compound & symmetry & case & theory & remark & result \\
\hline
monoclinic TaW3S4Se4 & Pm & - & r2SCAN+rVV10 & - & DOS near EF (about ±0.4 eV) 0.265 states/eV per atom \\
monoclinic Ti2Mo6CN3 & C2 & neutral interstitial O (O_i), 36-site supercell & r2SCAN+D3(BJ)-ATM & - & DOS near EF (about ±0.4 eV) 0.445 states/eV per atom \\
hexagonal Ba3MnN3 & P6_3/m & Ca substituting for Ba (Ca_Ba), sublattice concentration 1/12 & r2SCAN+rVV10 & doubtful: the cells may be in different spin or electronic states, so their differences needn't come from the stated change & DOS near EF (about ±0.4 eV) 0.356 states/eV per atom; spin polarisation of the electronic states near the Fermi level 62.42 %; total magnetization of the cell 4.148 μB; maximum site-projected spin moment 1.182 μB \\
tetragonal Mg2YPt9 & P4/mmm & - & OFR2 & - & DOS near EF (about ±0.4 eV) 0.771 states/eV per atom \\
Hf4NiGe4 & C2/m & V substituting for Hf (14-fold site), 1 in 12 & DFT-r2SCAN & - & DOS near EF (about ±0.4 eV) 0.433 states/eV per atom \\
Ta2Pd9Zn & P4/mmm & neutral Zn-on-Pd antisite (site 2 of 4), 24-atom cell & BEEF-vdW & - & DOS near EF (about ±0.4 eV) 0.574 states/eV per atom \\
tetragonal ScHfPt6 & P4/mmm & - & MS0 & - & DOS near EF (about ±0.4 eV) 0.433 states/eV per atom \\
tetragonal Mn2FeInN & P4/mmm & - & DFT-PBEsol & doubtful: it relaxed to a cell whose proportions differ from the given one's by over 8% & DOS near EF (about ±0.4 eV) 0.933 states/eV per atom; spin polarisation of the electronic states near the Fermi level -8.87 %; maximum site-projected spin moment 1.214 μB \\
hexagonal Mg2La & P6_3/mmc & Pb substituting for Mg (Pb_Mg) (site 1 of 2), sublattice concentration 1/24 & DFT-HSE06 & - & DOS near EF (about ±0.4 eV) 0.815 states/eV per atom \\
tetragonal UCoGa5 & P4/mmm & - & DFT (LDA) & - & DOS near EF (about ±0.4 eV) 0.896 states/eV per atom \\
trigonal Ni2AgTe3 & P-3m1 & - & r2SCAN+rVV10 & - & DOS near EF (about ±0.4 eV) 0.305 states/eV per atom \\
211 MAX phase Nb2AlC & - & W substituting for Al (W_Al), sublattice concentration 1/8 & r2SCAN+SOC & - & DOS near EF (about ±0.4 eV) 0.398 states/eV per atom \\
hexagonal FePd3 & P6_3/mmc & Cu substituting for Fe (Cu_Fe), sublattice concentration 1/6 & DFT-r2SCAN & - & DOS near EF (about ±0.4 eV) 0.744 states/eV per atom; spin polarisation of the electronic states near the Fermi level -41.16 %; total magnetization of the cell 21.92 μB; maximum site-projected spin moment 3.574 μB \\
FePd6In & P4/mmm & - & DFT-PBEsol & - & DOS near EF (about ±0.4 eV) 0.793 states/eV per atom; spin polarisation of the electronic states near the Fermi level -15.03 %; maximum site-projected spin moment 3.295 μB \\
L10 NbIr & - & - & SOGGA & - & DOS near EF (about ±0.4 eV) 0.850 states/eV per atom \\
spinel LiCo2O4 & - & neutral vacancy on the O sublattice (V_O), 28-site supercell & r2SCAN+rVV10 & - & DOS near EF (about ±0.4 eV) 0.588 states/eV per atom; spin polarisation of the electronic states near the Fermi level -53.44 %; total magnetization of the cell 3.978 μB; maximum site-projected spin moment 1.304 μB \\
monoclinic PdAu2Sn2 & C2/c & neutral native Pd interstitial (Pd_i), 30-site supercell & BEEF-vdW & - & DOS near EF (about ±0.4 eV) 0.359 states/eV per atom \\
YNb2Pd9 & P4/mmm & neutral Nb vacancy, 24-atom cell & DFT-r2SCAN & - & DOS near EF (about ±0.4 eV) 0.360 states/eV per atom \\
RuPdGaAl & F-43m & - & DFT-r2SCAN & - & DOS near EF (about ±0.4 eV) 0.360 states/eV per atom \\
tetragonal Mg6RhAg & I4/mmm & neutral vacancy on the Ag sublattice (V_Ag), 72-site supercell & r2SCAN+D3(BJ) & - & DOS near EF (about ±0.4 eV) 0.332 states/eV per atom \\
tetragonal NbRu3Si2 & P4/mmm & Ta substituting for Nb (Ta_Nb), sublattice concentration 1/4 & DFT-r2SCAN & - & DOS near EF (about ±0.4 eV) 0.495 states/eV per atom \\
orthorhombic TiTe & Pnma & P substituting for Te (P_Te), sublattice concentration 1/16 & DFT-r2SCAN & - & DOS near EF (about ±0.4 eV) 0.709 states/eV per atom \\
Hf3Ni4Ge2Si2 & C2/m & In substituting for Si, 1 in 6 & DFT-r2SCAN & - & DOS near EF (about ±0.4 eV) 0.375 states/eV per atom \\
tetragonal Ti3RhZn2 & P4mm & - & r2SCAN+SOC & - & DOS near EF (about ±0.4 eV) 0.656 states/eV per atom \\
triclinic Zr2Cu2P3 & P-1 & - & WC & - & DOS near EF (about ±0.4 eV) 0.369 states/eV per atom \\
tetragonal Ca2IrCuN & P4/mmm & neutral vacancy on the N sublattice (V_N), 30-site supercell & SG4 & - & DOS near EF (about ±0.4 eV) 0.386 states/eV per atom \\
cubic Ba2YSnO6 & Fm-3m & F substituting for O (F_O), sublattice concentration 1/18 & DFT-HSE06 & - & DOS near EF (about ±0.4 eV) 0.542 states/eV per atom \\
AuIn & P63/mmc & - & r2SCAN+SOC & - & DOS near EF (about ±0.4 eV) 0.396 states/eV per atom \\
tetragonal La2Pt4Al3Si & P-4m2 & - & HSEsol & - & DOS near EF (about ±0.4 eV) 0.475 states/eV per atom \\
monoclinic Y5Ga3Ge & Cm & - & N12 & - & DOS near EF (about ±0.4 eV) 0.745 states/eV per atom \\
hexagonal YPt3Ni2 & P6/mmm & neutral interstitial H (H_i), 36-site supercell & vdW-DF-C09 & - & DOS near EF (about ±0.4 eV) 0.871 states/eV per atom \\
W2AlGe3 & Amm2 & - & DFT-r2SCAN & - & DOS near EF (about ±0.4 eV) 0.314 states/eV per atom; formation energy referenced to the I4/mmm phases of WGe2 and WAl2 -74.10 meV atom⁻¹ \\